Simulation summary

When Ti2B3 (space group Cmcm) (element: B) is calculated with DFT (r2SCAN), the B EFG Vzz is 0.33 10²¹ V/m², the asymmetry parameter of the electric field gradient at the boron site is 0.06, the ¹¹B Qcc is 0.33 MHz and the boron-11 quadrupole resonance frequency ν_NQR is 0.16 MHz.